Simulation summary

Within DFT (r2SCAN), neutral barium on the titanium site (Ba(Ti)) in Ba2ZrTiO6 [Fm-3m] (supercell size: 40 atoms, reference: pure elements) is found to have a defect formation enthalpy ΔHf of 10.56 eV. Sc4InC2S [P-6m2] was studied in DFT (PBEsol), where its mean atomic volume equals 16.6 Å³/atom. Mn5FePt2Ni8 [P-1] was studied in DFT (PBEsol), where its mean atomic volume equals 11.7 Å³/atom. Within HISS, a neutral strontium vacancy (V(Sr)) (site 1 of 2) in Sr3ScIn12 [P4/mmm] (32-atom supercell) is found to have a density of states within about 0.4 eV of the Fermi energy of 0.432 states/eV per atom. NiGeP3 [Cc] was studied in DFT (r2SCAN), where its density of states within about 0.2 eV of the Fermi energy equals 0.310 states/eV per atom. Within r2SCAN+rVV10, Co2Cu5 [I4/mmm] is found to have a net magnetization of 0.52 μB per atom. A neutral molybdenum vacancy (V(Mo)) in CaMo2Ge2C [P4/mmm] (supercell size: 24 atoms, reference: pure elements) was studied in PET-OMat-S (machine-learned potential), where its defect formation enthalpy ΔHf equals 2.41 eV. The (110) surface of CaYRh2 [P4/mmm] (9.5 Å film) was studied in PET-OMat-S (machine-learned potential), where its surface formation energy equals 1.07 J m-2. Within DFT (r2SCAN), the (010) face of Ag5Cu [Cm] (5.6 Å slab) is found to have an average nearest-neighbor distance ⟨dNN⟩ of 2.646 Å, a z_max − z_min of the slab's atomic positions of 4.291 Å and a minimum atomic pair distance r_min of 2.473 Å. MgPt2Al [P4/mmm] was studied in DFT (r2SCAN), where its density of states within about 0.2 eV of the Fermi energy equals 0.243 states/eV per atom and its Fermi velocity averaged over the Fermi surface equals 7.974 10⁵ m/s. TeP2O6F2 [P-3] was studied in HSE06+D3, where its effective mass of electrons equals 1.15 m₀. Within AM05, the (101) face of scheelite LuVO4 (4.5 Å slab) is found to have an electron affinity of 3.30 eV. A neutral scandium vacancy (V(Sc)) (next to 2 As, 3 Bi and 1 Sb) in Sc4AsSbBi2 [P2/m] (32-atom supercell) was studied in HISS, where its density of states within about 0.4 eV of the Fermi energy equals 0.202 states/eV per atom. Within SCAN, selenium on the oxygen site (Se(O)) (site 9 of 9) in Ba2V3O9 [P2_1] (1 out of 18) is found to have a net spin magnetization integrated over the cell of 2 μB and a max. atomic spin moment ms of 0.984 μB. Substitutional tungsten (W(Ni)) in gamma-Ni (dopant: W, 6.25%) was studied in PBEsol+DMFT, where its maximum dynamically screened moment of a d shell in the paramagnetic state equals 0.308 μB and its max. instantaneous d moment equals 1.035 μB. The (0001) face of Nb4W3 [R-3m] (6.5 Å slab) was studied in hybrid DFT (HSE06), where its density of states within about 0.2 eV of the Fermi energy equals 1.122 states/eV per atom.